Computed values

Q: What does r2SCAN give for a Ga atom (bonded to 5 O at 1.85 to 2.12 Å) in amorphous In-Ga oxide (In:Ga = 1:5) (defect-free, quenched sample 3) (remark: such values missed their lab check; a learned potential made the glass; the sign means little, as η is near 1)?
A: The NQCC C_Q for Ga-71 is 16.3 MHz and the asymmetry parameter of the nuclear quadrupole interaction is 0.94.

Task: estimate the r2SCAN result for a Ga atom (bonded to 4 O at 1.79 to 1.91 Å) in a-InGaO (In:Ga = 1:2) (defect-free, melt-quenched sample 4) (remark: such values missed their lab check; a learned potential made the glass).
Answer: NQCC C_Q for Ga-71 15.2 MHz and asymmetry parameter of the nuclear quadrupole interaction 0.45

Q: What does r2SCAN give for a Ga atom (bonded to 5 O; 3.26 Å from the defect) at interstitial H (charge -1; as H on metal; nearest metals Zn at 1.7 Å, Zn at 1.7 Å, Zn at 3.2 Å, Ga at 3.3 Å and Ga at 3.3 Å) in amorphous Ga-Zn oxide (Ga:Zn = 1:1) (remark: such values missed their lab check; a learned potential made the glass; usually not the lowest form at this charge)?
A: The NQCC C_Q for Ga-71 is -13.6 MHz and the asymmetry parameter of the nuclear quadrupole interaction is 0.38.

Q: What does r2SCAN give for a Ga atom (bonded to 4 O at 1.80 to 1.88 Å) in amorphous In-Ga-Zn oxide (In:Ga:Zn = 1:4:1) (defect-free, quenched sample 6) (remark: such values missed their lab check; a learned potential made the glass)?
A: The NQCC C_Q for Ga-71 is -17.7 MHz and the asymmetry parameter of the nuclear quadrupole interaction is 0.48.

Q: What does r2SCAN give for a Ga atom (bonded to 4 O; to 5 O without the defect; 2.30 Å from the defect) at an O vacancy with one H 3.0 Å away (charge -1; as H on metal; the missing O was bonded to 3 Ga; the metals nearest to the vacant site are Ga at 1.5 Å, Ga at 1.8 Å, Ga at 2.3 Å, Ga at 3.2 Å and Ga at 3.5 Å) in amorphous Ga2O3 (remark: such values missed their lab check; a learned potential made the glass; metals trap two of the electrons)?
A: The NQCC C_Q for Ga-71 is 39.6 MHz and the asymmetry parameter of the nuclear quadrupole interaction is 0.31.

Q: What does HSE06 on r2SCAN geometries give for a Ga atom (with a share of the trapped electrons; neighbours O at 1.95, 1.96, 2.00 and 2.05 Å; nearest metal Ga at 2.46 Å; 1.81 Å from the defect) at an O vacancy (charge 0; the missing O was bonded to 3 Ga and 1 Zn; nearest metals Ga at 1.6 Å, Ga at 1.8 Å, Ga at 2.1 Å, Zn at 2.7 Å and Ga at 3.5 Å) in a-GaZnO (Ga:Zn = 5:1) (remark: such values missed their lab check; a learned potential made the glass)?
A: The NQCC C_Q for Ga-71 is 16.9 MHz and the asymmetry parameter of the nuclear quadrupole interaction is 0.46.

Task: estimate the r2SCAN result for a Ga atom (bonded to 5 O; 3.35 Å from the defect) at interstitial H (charge -1; as H on metal; nearest metals Ga at 1.6 Å, Zn at 1.8 Å, Ga at 3.0 Å, Ga at 3.1 Å and Ga at 3.2 Å) in amorphous Ga-Zn oxide (Ga:Zn = 2:1) (remark: such values missed their lab check; a learned potential made the glass; usually not the lowest form at this charge; includes a lasting rearrangement of the glass).
Answer: NQCC C_Q for Ga-71 -9.0 MHz and asymmetry parameter of the nuclear quadrupole interaction 0.85